[r²SCAN+rVV10//rev-vdW-DF2] the reaction MoO2(acac)2* → MoO2(acac)* + acac* on Mo(111), acac: acetylacetonate (remark: the same calculation in rev-vdW-DF2 missed its lab check; no saddle, as the path falls straight to the products): barrier along the proposed path, relative to the adsorbed reactant = 0.08 eV, E_max(proposed path) − E(gas-phase reactant) = -7.66 eV
[optB88-vdW//rev-vdW-DF2] dissociation of Ru(cyclo[C(CHCH3)CHCHCHCHCH])(CHD)* into Ru(CHD)* and cyclo[C(CHCH3)CHCHCHCHCH]* on the Ru(0001) surface, chd: 1,3-cyclohexadiene (remark: the same calculation in rev-vdW-DF2 missed its lab check; close to its periodic image, so may depend on the cell's size; the barrier may be far too high, as the path may not begin at the reactant's lowest pose; no saddle, as the path falls straight to the products): barrier along the proposed path, relative to the adsorbed reactant = 0.31 eV
[rev-vdW-DF2] reaction SiI* → I* + Si* on Mo/Si-terminated tetragonal MoSi2(110) (remark: this method missed its lab check; no saddle, as the path falls straight to the products): barrier along the proposed path, relative to the adsorbed reactant = 0.03 eV